rhombohedral YZrP2 (yttrium zirconium phosphide) (R-3m) by r2SCAN → ρab (phonon-limited, 300 K) 21.86 micro-ohm cm, c-axis ρe-ph at 300 K 21.78 micro-ohm cm, electron-phonon coupling parameter 0.407, conduction-electron mean free path at 300 K 6.783 nm
hexagonal Y3PdAl3Si2 (yttrium palladium aluminum silicide) (P-62m) by r2SCAN → ρab (phonon-limited, 300 K) 44.88 micro-ohm cm, c-axis ρe-ph at 300 K 64.45 micro-ohm cm, electron-phonon coupling parameter 0.463, conduction-electron mean free path at 300 K 6.049 nm
tetragonal intermetallic TaAu (P4/mmm) by PBEsol → ρab (phonon-limited, 300 K) 10.74 micro-ohm cm, c-axis ρe-ph at 300 K 19.59 micro-ohm cm, electron-phonon coupling parameter 0.476, conduction-electron mean free path at 300 K 7.030 nm
rhombohedral Cd2InN (cadmium indium nitride) (R-3m), lattice fixed to that of Mg2InN by r2SCAN → ρab (phonon-limited, 300 K) 29.78 micro-ohm cm, c-axis ρe-ph at 300 K 97.01 micro-ohm cm, electron-phonon coupling parameter 0.747, conduction-electron mean free path at 300 K 5.558 nm